Computed values

Calculations on BrNPt₂ (No. 115) with optB88-vdW yield a theoretical bandgap energy of 0.00 eV.

Calculations on Ge5HfN8 (I-4) with DFT (PBEsol) (remark: without LO-TO splitting) yield a top zone-centre optical mode of 865 1/cm.